Crystal, Space group, Case, Theory, Total magnetic moment per atom [μ_B/atom]
VSn3S3Se5, Pm, "sheet, 2 layers", rVV10, 0.06
D019 Fe3Ge, P63/mmc, "(10-11) surface, 12.0 Å film", DFT (PBEsol), 1.59
Ta2MnFe, Fm-3m, -, r2SCAN+rVV10, 0.26
(100) Y₃Fe₂B₂N₃ surface, I4/mmm, slab thickness = 5.1 Å, r2SCAN meta-GGA, 0.40
YMn₂Ga₄ intermetallic, I4/mmm, "(101) surface plane, slab thickness = 12.1 Å", r2SCAN meta-GGA, 1.02
Fe₄PdNi₇ intermetallic, P1̄, "(001) surface plane, slab thickness = 12.3 Å", DFT (PBEsol), 1.33
brannerite UTi₂O₆, -, -, HSE06 hybrid DFT, 0.22
Ru4Co5, I4/mmm, -, HSEsol, 1.46